compound  space group  case  method  result
Cd2Sn2Sb3P  C2  (110) surface, ending in Cd over P and, on the other side, ending in Sb over Cd  r²SCAN+rVV10  surface energy averaged over both terminations 0.62 J/m^2; mean tensile surface stress averaged over in-plane directions 0.9 N/m
Cu2 Ga1 O7 Pr1 Sr2(310)  #46  top layer Ga, then O and, on the other side, top layer Cu, then Cu and Sr  DFT (r2SCAN)  surface energy averaged over both terminations 1.21 J/m^2; mean tensile surface stress averaged over in-plane directions 0.1 N/m
Gd3 O1 Zn1(100)  #221  top layer GdZn, then Gd2O and, on the other side, top layer Gd2O, then GdZn  DFT (r2SCAN)  surface energy averaged over both terminations 0.98 J/m^2; mean tensile surface stress averaged over in-plane directions 1.0 N/m
Ga4 Pt2 Sc1 Y1(001)  #38  top layer Sc, then 2 Ga and, on the other side, top layer Y, then 2 Ga  DFT (r2SCAN)  surface energy averaged over both terminations 1.34 J/m^2; mean tensile surface stress averaged over in-plane directions 1.0 N/m
Ba8 Bi4 F2 O1(101)  #139  top layer BaO, then Ba and, on the other side, top layer Ba, then Bi, Ba and F  r²SCAN+rVV10  surface energy averaged over both terminations 0.62 J/m^2; mean tensile surface stress averaged over in-plane directions 0.3 N/m
Al8 Cr4 La1(101)  #139  top layer LaCr2Al2, then Al and, on the other side, top layer Al, then Al and Cr2Al2  DFT (r2SCAN)  surface energy averaged over both terminations 1.53 J/m^2; mean tensile surface stress averaged over in-plane directions 0.7 N/m
clinoenstatite (magnesium metasilicate)  -  (100)-oriented surface, top layer half a plane of Mg, then O  DFT (r2SCAN)  surface energy averaged over both terminations 1.73 J/m^2; position of filled surface states above the valence band edge 0.58 eV; unoccupied surface-state position below the conduction band edge 0.87 eV; mean tensile surface stress averaged over in-plane directions -2.4 N/m
copper germanium sulfide (Cu2GeS3)  #44  (101)-oriented surface, top layer 2 Cu, then Ge and, on the other side, top layer 3 S, then Ge  DFT (r2SCAN)  surface energy averaged over both terminations 0.37 J/m^2; mean tensile surface stress averaged over in-plane directions 0.4 N/m